Calculated properties

With SevenNet-l3i5 (machine-learned potential), we obtain for Ti4Mo3 [C2/m] (+1.5% biaxial strain in the (100) plane) a volume per atom of 16.2 Å³ per atom.
Calculations on Ag8In3Sn [R3m] (+1% uniaxial strain along [0001]) with PET-OMat-S (machine-learned potential) yield a volume per atom of 20.9 Å³ per atom.
Calculations on trigonal Pt₂Cu₇ [P-31m] with EAM (force field) yield a volume per atom of 11.9 Å³ per atom.
Calculations on tetragonal Ti₂Cu₂Co₂ZnAl [P-4m2] (in the Ti₂Ir₂Co₂ZnAl lattice) with PBEsol+SOC yield a N(E) within ~0.2 eV of EF of 0.969 states/eV per atom.
With AM05, we obtain for trigonal HgCd₂S₂Te [P3m1] (remark: doubtful: it includes the strain energy of another functional's geometry) a formation enthalpy of -0.40 eV per atom.
With AM05, we obtain for tetragonal La₅Ag₄Zn [P4/mmm] (remark: doubtful: it includes the strain energy of another functional's geometry) a formation enthalpy of -0.15 eV per atom.
With DFT (PBEsol), we obtain for tetragonal LaAsO₄ [I4₁/amd] a computed band gap of 3.84 eV.
With DFT-LDA, we obtain for rhombohedral Ti₂Te₃ [R-3] ((10-10)-plane biaxial strain: -3%) a N(E) within ~0.2 eV of EF of 0.715 states/eV per atom.
With MACE-MPA-0 (machine-learned potential), we obtain for HfTa3Nb4 [Cmmm] a formation enthalpy of 0.03 eV per atom.
Calculations on trigonal TiW₄Si₃C₈ [P3m1] with HSE06 hybrid DFT yield a N(E) within ~0.4 eV of EF of 0.312 states/eV per atom.
Calculations on tetragonal HfSi₃C₂Ge₂ [P-4m2] with r2SCAN meta-GGA yield a formation enthalpy of 0.06 eV per atom.
With DFT (PBEsol), we obtain for TiSi2C3 [P3m1] (at 6 GPa) a computed minimum direct energy gap of 1.331 eV.
Calculations on tetragonal YSc₄Pt₅ [P4/mmm] with MACE-MPA-0 (machine-learned potential) yield a formation enthalpy of -1.22 eV per atom.
Calculations on monoclinic C₈H₁₈N₂O₄ [C2/m] (at a pressure of 2 GPa) with mTASK (remark: doubtful) yield a CBM effective mass of 2.47 m₀.
With DFT (PBEsol), we obtain for tetragonal ordered ScRh₂Ga₀.₅Al₀.₅ [P4/mmm] a computed band gap of 0.00 eV.
Calculations on monoclinic Cu₂SiS₃ [Cc] ((001) in-plane biaxial strain of +3%, no out-of-plane cell relaxation) with HSE12 yield a CBM effective mass of 0.26 m₀.